Computed values

1. Ta6MoW4Rh in Imm2: HSE06 E_form -0.2 eV/atom
2. ScAlPAs in I4_1md: PET-MAD-S 1.6 (machine-learned potential) E_form -0.9 eV/atom
3. CaAlNO in Pca2_1: HSE06 E_form -2.2 eV/atom
4. Zr3Ni3Ge2Si in P-62m: HSE06 E_form -0.8 eV/atom
5. SrCo3O4 in Cmmm: PBEsol E_form -1.2 eV/atom
6. LiCuIn2Se2S2 in C2: r²SCAN E_form -0.8 eV/atom
7. SbAsTe3 in P1: LDA (remark: doubtful: it includes the strain energy of another functional's geometry) E_form 0.0 eV/atom
8. SnTiBr6 in C2/m: LDA E_form -1.3 eV/atom
9. MnCo7 in I4/mmm: PET-OMat-S (machine-learned potential) E_form 0.1 eV/atom
10. Ti2PSn in P63/mmc: RPA@r²SCAN E_form -0.8 eV/atom
11. HfZr2S6 in P-3m1: MACE-MPA-0 (machine-learned potential) E_form -1.3 eV/atom
12. Cd3PdGa3Sn2 in P-62m: r²SCAN E_form 0.0 eV/atom
13. Mg2GeO4 in I4/mmm: MS0 E_form -2.1 eV/atom
14. BaPb2 in P6/mmm: OFR2 E_form -0.5 eV/atom
15. CuAlSnSe4 in I-4: HSE06 E_form -0.6 eV/atom
16. YbCoIn5 in P4/mmm: SCAN+rVV10 (remark: doubtful: it includes the strain energy of another functional's geometry) E_form -0.3 eV/atom